DFT results

Task: estimate the r2SCAN meta-GGA result for tetragonal SnPb3 (#122).
Answer: formation energy from the elements 0.09 eV per atom

Q: What does DFT (PBEsol) give for orthorhombic BaCaCuN (#63)?
A: The formation energy from the elements is -0.42 eV per atom.

Task: estimate the HSE06 hybrid DFT result for SrScPt2Zn (I-4m2) (remark: doubtful: it includes the strain energy of another functional's geometry).
Answer: formation energy from the elements -0.97 eV per atom

Task: estimate the r2SCAN-L result for tetragonal TiAuAl (#107) (remark: doubtful: it includes the strain energy of another functional's geometry).
Answer: formation energy from the elements -0.40 eV per atom